{"compound": "monoclinic In₂NbBr₆", "space_group": "C2/m, #12", "method": "DFT-PBEsol", "volume [Å³ per atom]": 30}
{"compound": "SbF3", "space_group": "Ama2", "method": "G0W0+BSE", "median energy of the optical transitions [eV]": 7.412}
{"compound": "L21 Co₂FeAl", "method": "AM05", "volume [Å³ per atom]": 11}
{"compound": "orthorhombic MnZn₂", "space_group": "Pmn2₁, #31", "method": "SevenNet-l3i5 (machine-learned potential)", "remark": "without LO-TO splitting", "top optical phonon [cm⁻¹]": 233}